Computed values

Formula & System & Theory & Maximum magnitude of the restoring force acting on the outgoing Si(OH) [eV/Å] & Increase in Si(OH) height at maximum force F$_{max}$ [Å] & Angle between the Si(OH) velocity and the surface normal at the moment of escape [degrees] & E$_{∥}$ of Si(OH) as it clears the surface [eV] & Kinetic energy of the Si(OH) group about its centre of mass as it comes free [eV] & Instantaneous kinetic energy of the substrate atoms as the Si(OH) breaks clear [eV] \\
\hline
Si0.5Ge0.5(100), with OH on each dimer's Si and H on its Ge, on alternate sides of the row & recoil ejection of Si(OH) from the surface, kick along the outward normal to the group Si(OH) as a whole, which has 2 Si-Ge and 1 Si-Si bonds to the surface and whose Si lies 2.13 Å below the highest atom, 1.22 nm² cell at 0 K, one trajectory after a recoil of 8.098 eV & r²SCAN molecular dynamics & 4.38 & 1.11 & 33 & 0.31 & 0.15 & 0.65 \\